DFT results

Calculations on monoclinic MgZnCdSe$_{2}$Te (Cm) with SCAN+rVV10 (remark: doubtful: it includes the strain energy of another functional's geometry) yield a mixing energy relative to MgZn$_{2}$Se$_{2}$Te and MgCd$_{2}$Se$_{2}$Te in the P3m1 structure of 0.242 meV/atom.